DFT results

r2SCAN run on hexagonal CaRh3Sn2 (P6mm, #183) finished: DOS at the Fermi level (SOC included) = 0.46 per eV per atom
r2SCAN+rVV10 run on trigonal BiAuTe (P3m1, #156) finished: DOS at the Fermi level (SOC included) = 0.39 per eV per atom
r2SCAN+rVV10 run on tetragonal YSbSe (I4/mmm, #139) finished: DOS at the Fermi level (SOC included) = 0.08 per eV per atom
r2SCAN run on L12 CrPt3 (Pm-3m, #221) finished: DOS at the Fermi level (SOC included) = 1.21 per eV per atom, cohesive energy per atom with spin-orbit coupling (SOC) = 5.05 eV per atom
r2SCAN run on tetragonal MnCoSn4 (I422, #97) finished: DOS at the Fermi level (SOC included) = 0.26 per eV per atom
r2SCAN run on HfZrNiAs (P21/m) finished: DOS at the Fermi level (SOC included) = 0.47 per eV per atom
r2SCAN+rVV10 run on orthorhombic HgIn4Te3 (Pmn21, #31) finished: DOS at the Fermi level (SOC included) = 0.00 per eV per atom
r2SCAN run on Ta14V (P42/mnm) finished: DOS at the Fermi level (SOC included) = 0.74 per eV per atom, cohesive energy per atom with spin-orbit coupling (SOC) = 7.34 eV per atom
r2SCAN run on orthorhombic Sc12Co5Bi (Immm, #71) finished: DOS at the Fermi level (SOC included) = 0.61 per eV per atom
r2SCAN run on tetragonal FeAuAl2 (P4/mmm, #123) finished: DOS at the Fermi level (SOC included) = 0.39 per eV per atom
r2SCAN+rVV10 run on SrPdZrTe3 (P21/m) finished: DOS at the Fermi level (SOC included) = 0.10 per eV per atom
r2SCAN run on monoclinic Sr3Au8Ga3 (C2/m, #12) finished: DOS at the Fermi level (SOC included) = 0.36 per eV per atom
r2SCAN run on rhombohedral Sc4CoRh2Au (R-3m, #166) finished: DOS at the Fermi level (SOC included) = 0.54 per eV per atom
r2SCAN+rVV10 run on monoclinic Tl2CrPaSe4 (P2/m, #10) finished: DOS at the Fermi level (SOC included) = 0.32 per eV per atom
r2SCAN run on rhombohedral MnNi6Pt12 (R-3, #148) finished: DOS at the Fermi level (SOC included) = 1.05 per eV per atom, cohesive energy per atom with spin-orbit coupling (SOC) = 5.01 eV per atom
r2SCAN+rVV10 run on rhombohedral Zr5P2Te4 (R-3m, #166) finished: DOS at the Fermi level (SOC included) = 0.27 per eV per atom
r2SCAN run on monoclinic CoHf4S8 (C2/m, #12) finished: DOS at the Fermi level (SOC included) = 0.30 per eV per atom, cohesive energy per atom with spin-orbit coupling (SOC) = 5.63 eV per atom
r2SCAN run on monoclinic HfTi2Ni2Pd2As4 (Pm, #6) finished: DOS at the Fermi level (SOC included) = 0.18 per eV per atom
r2SCAN run on rhombohedral Sc4Ni2PtCu (R-3m, #166) finished: DOS at the Fermi level (SOC included) = 0.55 per eV per atom, cohesive energy per atom with spin-orbit coupling (SOC) = 4.92 eV per atom
r2SCAN run on tetragonal Sr2Pd3AuZn4 (P-4m2, #115) finished: DOS at the Fermi level (SOC included) = 0.36 per eV per atom
r2SCAN run on Pd4PtSn10 (R-3m) finished: DOS at the Fermi level (SOC included) = 0.33 per eV per atom
r2SCAN run on triclinic Ag5Au4Sb (P-1, #2) finished: DOS at the Fermi level (SOC included) = 0.25 per eV per atom
r2SCAN+rVV10 run on trigonal Ba3Pt2Zn2As4 (P-3m1, #164) finished: DOS at the Fermi level (SOC included) = 0.40 per eV per atom
r2SCAN+rVV10 run on Ba3U2PuS9 (C2/m) finished: DOS at the Fermi level (SOC included) = 0.49 per eV per atom
r2SCAN run on monoclinic La8RhIrPt2 (P2/m, #10) finished: DOS at the Fermi level (SOC included) = 0.76 per eV per atom, cohesive energy per atom with spin-orbit coupling (SOC) = 5.11 eV per atom
r2SCAN run on tetragonal Y5Ir2Ga (I4/mcm, #140) finished: DOS at the Fermi level (SOC included) = 0.81 per eV per atom
r2SCAN run on orthorhombic Y12Co5Sn (Immm, #71) finished: DOS at the Fermi level (SOC included) = 0.49 per eV per atom
r2SCAN run on ZrTaAl6 (P4/mmm) finished: DOS at the Fermi level (SOC included) = 0.20 per eV per atom, cohesive energy per atom with spin-orbit coupling (SOC) = 4.76 eV per atom
r2SCAN run on Sc6Ge2SbTe3 (C2/m) finished: DOS at the Fermi level (SOC included) = 0.24 per eV per atom
r2SCAN+rVV10 run on monoclinic ScTe2 (C2/m, #12) finished: DOS at the Fermi level (SOC included) = 0.14 per eV per atom
r2SCAN run on tetragonal RhPd12Au3 (P4/mmm, #123) finished: DOS at the Fermi level (SOC included) = 1.12 per eV per atom
r2SCAN run on orthorhombic V3Rh2Pt (Imma, #74) finished: DOS at the Fermi level (SOC included) = 0.78 per eV per atom, cohesive energy per atom with spin-orbit coupling (SOC) = 5.42 eV per atom